Simulation summary

When ordered GaTe0.625Se0.375 (space group Pm, no. 6) (ordered Pm structure with 53% unlike-atom pairs) is calculated with HSE06+D3, the volume is 28.6 Å^3/atom. When Ge3 Se1 Te2 (space group Pmmn, no. 59) (biaxial ε_∥ = +2%, (100) plane) is calculated with GGA-PBEsol, the volume is 25.2 Å^3/atom.